{"compound": "As2 Ba2 Mn3 O2", "space_group": "I4̄m2", "method": "vdW-DF", "remark": "doubtful: it includes the strain energy of another functional's geometry", "enthalpy of formation [eV per atom]": -1.5}
{"compound": "ZrSn2Se6", "space_group": "C2/m", "method": "LDA", "remark": "doubtful: it includes the strain energy of another functional's geometry", "enthalpy of formation [eV per atom]": -0.6}
{"compound": "N2 V3", "space_group": "R3̄c", "method": "rSCAN", "enthalpy of formation [eV per atom]": -1.2}
{"compound": "Cs3KAuCl3", "space_group": "P4/mmm", "method": "PBEsol", "enthalpy of formation [eV per atom]": -1.5}